DFT results

formula, symmetry, theory, density of states within about 0.4 eV of the Fermi level [states/eV per atom]
Cu3Au-type Pt₃Sn, -, SG4, 0.351
Ca₃TlN, #221, DFT-PBEsol, 0.687